First-principles data

diamond cubic Si, defect pair of the cobalt interstitial and a substitutional germanium atom, charge +1, spin 1, about C2v symmetry, nucleus: Si with 4 Si at 2.35 to 2.39 Å and 1 Co at 2.42 Å, 2.42 Å from the atom with the most spin, mean of 2 alike by r²SCAN on HSE06 geometries (remark: the isotropic part lacks core polarization) → ²⁹Si isotropic hf coupling (Axx + Ayy + Azz)/3 -11.3 MHz, anisotropic ²⁹Si hyperfine constant b (A∥ = a + 2b) 1.78 MHz